Simulation summary

[r2SCAN meta-GGA] rhombohedral molybdenum diboride: energy of formation = -0.45 eV/atom; vs experiment: MoB2 (hexagonal, P6/mmm): formation enthalpy = -96.2 kJ/mol (298 K)